O at the Σ3 (111)[1-10] symmetric tilt grain boundary in bcc W, 1.44 solute atoms per nm² by DFT-r2SCAN (remark: this method missed its lab check) → strongest-binding-site segregation energy, relative to the most stable site in bulk W (negative if bound) -3.36 eV